* Mn$_{2}$In$_{2}$N$_{3}$Cl$_{3}$ (space group P$\bar{6}$m2), on the lattice of Y2Mn2N3Cl3: LDA theoretical band gap 0.0 eV